First-principles data

Zn-Sn co-doped wurtzite GaN with 12.5% Zn and 12.5% Sn on the cation sites, zero stress, one Ga36Zn6Sn6N48 SQS supercell, coherent switching path through the planar layered-hexagonal structure / r²SCAN+rVV10 (remark: not checked against measurements) / barrier height for polarization switching 399.8 meV per formula unit / energy of the switched state relative to the initial state, with the dopant sites unchanged -2.5 meV per formula unit / P_sp (half the switching charge along c) 129.4 μC/cm²